Simulation summary

- Sn₄PtS₈Se₂ (Cm, monoclinic): optB88-vdW hole conductivity effective mass (directional harmonic mean) 0.398 mₑ
- Fr₂Se₃ (Cmc2₁, orthorhombic): TASK hole conductivity effective mass (directional harmonic mean) 4.057 mₑ
- PtSnSe (Pca2₁, orthorhombic): DFT (r2SCAN) hole conductivity effective mass (directional harmonic mean) 0.396 mₑ
- Hf₃SnS₈ (P2/m, monoclinic): HLE16 hole conductivity effective mass (directional harmonic mean) 1.471 mₑ
- Na₄InBr₅ (I4/m, tetragonal): r²SCAN+rVV10 hole conductivity effective mass (directional harmonic mean) 0.502 mₑ
- CsRbPb₂Br₆ (P4/mmm, tetragonal): SCAN hole conductivity effective mass (directional harmonic mean) 0.176 mₑ
- SrCaSi (F4̄3m, cubic): rSCAN hole conductivity effective mass (directional harmonic mean) 0.620 mₑ
- Cd₂Zn₃S₄Se (I4̄m2, tetragonal): N12 hole conductivity effective mass (directional harmonic mean) 0.378 mₑ
- Ag₂HgBr₄ (I4̄2m, tetragonal): DFT (PBEsol) hole conductivity effective mass (directional harmonic mean) 0.611 mₑ, arithmetic mean of the Voigt and Reuss shear moduli 3.66 GPa, polycrystalline Young's modulus (Hill) 9.85 GPa, C11 12.46 GPa, C12 8.40 GPa
- BaPbHf2O6 (Imm2): DFT (r2SCAN) (remark: doubtful) hole conductivity effective mass (directional harmonic mean) 1.142 mₑ
- Ba₂SrCaTe₄ (P2/m, monoclinic): hybrid DFT (HSE06) hole conductivity effective mass (directional harmonic mean) 0.405 mₑ
- ScSb₃Se₄TeS (Pm, monoclinic): GLLB-SC hole conductivity effective mass (directional harmonic mean) 0.277 mₑ